We ran r2SCAN meta-GGA on a Zn atom (bonded to 4 O; 3.95 Å from the defect) at an O vacancy holding one H (charge -1; as H on metal; the missing O was bonded to 2 In and 1 Zn; nearest metals In at 2.0 Å, In at 2.1 Å, Zn at 2.7 Å, Zn at 3.5 Å and In at 3.6 Å) in amorphous InGaZnO4 of low density (5.53 g/cm³) (remark: not checked against measurements; a learned potential made the glass; it may ionize in a larger cell; metals trap two of the electrons, and in HSE06 such forms are almost never as stable as charge +1; without the cell's charged background, about 0.2 eV higher per unit of positive charge; with the core hole its sign may differ) and found that its Zn 1s binding energy shift in the initial-state approximation, relative to the Zn mean in the pristine film is 0.10 eV and its change in the atom's initial-state Zn 1s binding energy on introducing the defect is -0.08 eV.
We ran r2SCAN meta-GGA on a Zn atom (bonded to 4 O; 3.73 Å from the defect) (the higher in shift of 2 such) at an O vacancy holding one H (charge +1; as H on metal; the missing O was bonded to 4 Zn; nearest metals Zn at 2.0 Å, Zn at 2.0 Å, Zn at 2.0 Å, Zn at 3.0 Å and Zn at 3.4 Å) in amorphous indium gallium zinc oxide with an atomic ratio of In:Ga:Zn = 1:1:4 (remark: not checked against measurements; a learned potential made the glass; without the cell's charged background, about 0.2 eV higher per unit of positive charge; with the core hole its sign may differ) and found that its Zn 1s binding energy shift in the initial-state approximation, relative to the Zn mean in the pristine film is -0.07 eV and its change in the atom's initial-state Zn 1s binding energy on introducing the defect is 0.03 eV.
We ran r2SCAN meta-GGA on a Zn atom (bonded to 4 O; 2.46 Å from the defect) at an O vacancy holding two H (charge +2; as one H on metal and a hydroxyl; the missing O was bonded to 2 In and 2 Zn; nearest metals In at 2.0 Å, Zn at 2.5 Å, In at 2.8 Å, Zn at 3.1 Å and Zn at 3.5 Å) in amorphous indium gallium zinc oxide with an atomic ratio of In:Ga:Zn = 1:1:2 (remark: not checked against measurements; a learned potential made the glass; without the cell's charged background, about 0.2 eV higher per unit of positive charge; with the core hole its sign may differ) and found that its Zn 1s binding energy shift in the initial-state approximation, relative to the Zn mean in the pristine film is 0.03 eV and its change in the atom's initial-state Zn 1s binding energy on introducing the defect is 0.10 eV.
We ran r2SCAN meta-GGA on a Zn atom (bonded to 4 O; 2.38 Å from the defect) at an O vacancy holding two H (charge +2; as one H on metal and a hydroxyl; the missing O was bonded to 1 In and 3 Zn; nearest metals Zn at 1.9 Å, Zn at 2.2 Å, In at 2.3 Å, Zn at 2.8 Å and Zn at 3.1 Å) in amorphous oxide of In and Zn in the atomic ratio 1:5 (remark: not checked against measurements; a learned potential made the glass; without the cell's charged background, about 0.2 eV higher per unit of positive charge; with the core hole its sign may differ) and found that its Zn 1s binding energy shift in the initial-state approximation, relative to the Zn mean in the pristine film is 0.54 eV and its change in the atom's initial-state Zn 1s binding energy on introducing the defect is 0.24 eV.